Simulation summary

Formula & Case & Theory & Remark & (+2/+1) charge transition level above the a-Si3N4 VBM [eV] & (+2/0) charge transition level above the a-Si3N4 VBM [eV] \\
\hline
V_O near the SiO2/Si3N4 interface & depth in a-Si3N4 = 0.2 Å, relative to interface 1 & DFT-r2SCAN & one site in one model; one charge is only metastable; the glass itself may hold the carrier; the defect moves or rebonds away from this site; the same calculation in HSE06 missed its lab check & -0.29 & -0.80 \\